DFT results

o-hafnium(IV) oxide (space group Pca2₁, orthorhombic), H diffusing interstitially, path: the lowest for long-range travel along one line, charge -1 by r2SCAN meta-GGA (remark: not checked against measurements) => migration barrier 0.81 eV, pressure derivative of the migration barrier, dE_m/dP -2.1 Å3, strain derivative of the migration barrier for biaxial strain in the (001) plane (tensile positive) 122 meV/%, strain sensitivity of the diffusion (migration) barrier, ∂Em/∂ε, uniaxial stress along [100], tension positive -5 meV/%
Al₅W (space group P6₃22, hexagonal), tungsten-on-aluminum-site plus aluminum monovacancy pair by r2SCAN meta-GGA (remark: this method missed its lab check on diffusion in compounds; a lower path may exist) => migration barrier perpendicular to the c axis 1.98 eV, basal-plane diffusion activation energy Q, E_f + Em, stoichiometric composition at 300 °C 4.99 eV, basal-plane migration barrier relative to the lowest metastable state on the path 1.48 eV, c-axis migration barrier 2.33 eV, Ea of diffusion along [001], formation energy included, stoichiometric material at 300 °C 5.34 eV, migration barrier along the c axis relative to the lowest metastable state on the path 1.83 eV
Al₃Zr (zirconium trialuminide) (space group Pm3̄m, cubic), Al vacancy by RPBE (remark: the same calculation in r2SCAN missed its lab check on diffusion in compounds) => migration barrier 0.88 eV, activation enthalpy of diffusion, ΔHf + ΔHm, at stoichiometry and 300 °C 1.42 eV
bcc elemental tantalum, diffusion of Ta-site W via Ta vacancies, path: the lowest for long-range travel by RPBE => migration barrier 1.40 eV
diffusion of the Ni vacancy in bulk fluorite NiSi2 by r2SCAN meta-GGA (remark: not checked against measurements) => migration energy 2.23 eV
NiAl (nickel monoaluminide) (space group Pm3̄m, cubic), vacancy-mediated migration of Rh, on Ni's site, paired with a vacancy of Ni by optB86b-vdW on r2SCAN geometries (remark: not checked against measurements; activation energies built on it missed their lab check) => activation energy for migration in three dimensions 2.93 eV, peak energy of the highest impurity–vacancy exchange step, measured from the most strongly bound impurity–vacancy pair 2.93 eV
3C-carborundum (space group F4̄3m, cubic), N diffusing interstitially, path: the lowest for long-range travel, charge +1 by HSE06 hybrid DFT (remark: a change of spin could lower the barrier; not checked against measurements) => migration barrier 2.72 eV, pressure derivative of the migration barrier, dE_m/dP -1.5 Å3, minimum ∂Em/∂ε_biax over orientations, (001) plane, tensile strain positive -53 meV/%, highest slope of migration energy vs. tensile biaxial strain in the (001) plane among hop orientations 196 meV/%, lowest (signed) strain coefficient of the migration energy among orientations, under uniaxial tension along [110] -63 meV/%, maximum strain derivative of the migration barrier over orientations, uniaxial stress along [110] (tensile strain positive) 134 meV/%
WN (tungsten mononitride) (space group Pm3̄m, cubic), Co diffusing interstitially by HSE06 on r2SCAN geometries (remark: not checked against measurements; a lower path may be missing; a hybrid on so coarse a k-mesh is unreliable in a metal) => activation energy for migration in three dimensions 6.46 eV
Mo₃Al (space group Pm3̄n, cubic), Mo vacancy by GGA-PBEsol (remark: the same calculation in r2SCAN missed its lab check on diffusion in compounds) => migration barrier 1.54 eV, activation enthalpy of diffusion, ΔHf + ΔHm, at stoichiometry and 300 °C 4.80 eV
TiAlN₂ (space group I4₁/amd, tetragonal), diffusion of N-site Ag via N vacancies, an ordered alloy by optB86b-vdW on r2SCAN geometries (remark: not checked against measurements; activation energies built on it missed their lab check) => in-plane migration barrier, (001) plane 3.38 eV, upper bound on the 3D migration barrier 3.79 eV, peak energy of the highest impurity–vacancy exchange step, measured from the most strongly bound impurity–vacancy pair 1.70 eV
vacant Lu site on the Al–Lu-terminated (100) surface of Al₃Lu in the cubic L12 phase, ideal cut, lowest-energy termination by RPBE (remark: the same calculation in r2SCAN missed its lab check on pure metals' adatoms) => migration barrier 2.16 eV, diffusion activation energy including the defect formation energy, for the stoichiometric crystal at 300 °C 2.66 eV
diffusion of the N self-interstitial in bulk WC-type TaN by GGA-PBEsol (remark: not checked against measurements) => migration energy 2.22 eV
Si_ad on Si-terminated C49-ZrSi₂(021), ideal cut by r2SCAN meta-GGA (remark: this method missed its lab check on pure metals' adatoms; another, rearranged cut of this plane is lower; this ideal face wouldn't be stable in equilibrium) => migration barrier parallel to [100] 0.24 eV, energy barrier for migration parallel to [100] from the lowest metastable minimum on the path 0.12 eV
monoclinic gallium sesquioxide, Ge diffusing interstitially, path: the lowest for long-range travel along one line, charge +2 by GGA-PBEsol (remark: not checked against measurements) => migration barrier 0.66 eV
Os₂Al₃ (space group I4/mmm, tetragonal), Os self-interstitial by GGA-PBEsol (remark: the same calculation in r2SCAN missed its lab check on diffusion in compounds; its lowest form is Os on Al's site plus Al interstitial; a lower path may exist; uses lower magnetic states in which it wasn't relaxed) => migration barrier perpendicular to the c axis 0.60 eV, basal-plane diffusion activation energy Q, E_f + Em, stoichiometric composition at 300 °C 6.97 eV, basal-plane migration barrier relative to the lowest metastable state on the path 0.25 eV, activated-state energy for defect transport parallel to the basal plane, measured from the unreconstructed structure 0.23 eV, c-axis migration barrier 1.06 eV, Ea of diffusion along [001], formation energy included, stoichiometric material at 300 °C 7.43 eV
CaSi₂ (calcium disilicide) (space group R3̄m, rhombohedral), Si self-interstitial by GGA-PBEsol (remark: the same calculation in r2SCAN missed its lab check on diffusion in compounds) => migration barrier perpendicular to the c axis 0.09 eV, basal-plane diffusion activation energy Q, E_f + Em, stoichiometric composition at 300 °C 1.83 eV